Calculated properties

- Zr3InS [Cmcm, #63]: r²SCAN principal EFG component V_zz at the In site 10.7 ×10²¹ V/m², (V_xx − V_yy)/V_zz at the In site 0.60, absolute value of the nuclear quadrupole coupling constant of indium 201 MHz, highest NQR transition frequency for In 32.4 MHz, principal EFG component V_zz at the S site -1.64 ×10²¹ V/m², (V_xx − V_yy)/V_zz at the S site 0.55
- KCuHfF7 [Cmcm, #63]: r2SCAN+U absolute value of the nuclear quadrupole coupling constant of copper 118 MHz, highest NQR transition frequency for Cu 64.0 MHz, principal EFG component V_zz at the Hf site -19.9 ×10²¹ V/m², (V_xx − V_yy)/V_zz at the Hf site 0.62, absolute value of the nuclear quadrupole coupling constant of hafnium 1625 MHz, highest NQR transition frequency for Hf 334 MHz